| crystal | symmetry | case | method | mean atomic volume [Å^3/atom] |
|---|---|---|---|---|
| HfSnO<sub>4</sub> | Cmmm | - | PBEsol | 12 |
| PdNiGeSi | Pm | uniaxial [100] strain of -3% | PET-OMat-S (machine-learned potential) | 14 |
| Zr<sub>3</sub>Cu | Pm-3m | - | PBEsol | 19 |
| GePbCSn | Pmm2 | - | AM05 | 23 |